DFT results

the gas-phase dissociative ionization e⁻ + PMe2(OSiMe3) → PMe2 + OSiMe3⁺ (rearranged) + 2 e⁻ was studied in B2GP-PLYP-D3(BJ)//ωB97X-D3(BJ) (remark: not checked against measurements), where its thermochemical onset at 0 K equals 10.21 eV.